Simulation summary

[r2SCAN] Ca2SnS4 [Pbam], neutral hydrogen at an interstitial site, 28-atom simulation cell: displacement d_max of the most displaced host atom = 0.304 Å
[r2SCAN] SrCaNI [R3m], neutral calcium self-interstitial, 28-atom simulation cell: displacement d_max of the most displaced host atom = 0.554 Å
[r2SCAN] K2CuP [Cmcm], neutral copper vacancy, 32-atom simulation cell: displacement d_max of the most displaced host atom = 0.204 Å
[r2SCAN] CdRhF6 [R-3], neutral O interstitial, 32-atom cell: displacement d_max of the most displaced host atom = 1.031 Å
[PBEsol] ordered In2.5Ga0.5S4 [I-4], neutral indium self-interstitial, 28-atom simulation cell: displacement d_max of the most displaced host atom = 1.232 Å
[r2SCAN] Pt5Cu7 [C2/m], neutral oxygen at an interstitial site, 36-atom simulation cell: displacement d_max of the most displaced host atom = 0.332 Å
[r2SCAN] Sc6ZrS8 [Fm-3m], neutral S interstitial, 30-atom cell: displacement d_max of the most displaced host atom = 0.544 Å
[r2SCAN] SnGeSeTe [P3m1], neutral germanium self-interstitial, 48-atom simulation cell (remark: doubtful: the cells may differ in a second way, such as a distortion that only some of them made, so their differences needn't come from the stated change): displacement d_max of the most displaced host atom = 0.592 Å
[PBEsol] Ge3SSeTe [Cm], neutral germanium self-interstitial, 24-atom simulation cell: displacement d_max of the most displaced host atom = 0.505 Å
[r2SCAN] KTlAu2Te2 [P-3m1], neutral potassium self-interstitial, 24-atom simulation cell: displacement d_max of the most displaced host atom = 0.917 Å
[r2SCAN] CaPt4Ge2 [P42/mnm], neutral hydrogen at an interstitial site, 28-atom simulation cell: displacement d_max of the most displaced host atom = 0.076 Å
[HSE06] MgMoO4 [Cmcm], neutral oxygen self-interstitial, 36-atom simulation cell: displacement d_max of the most displaced host atom = 0.772 Å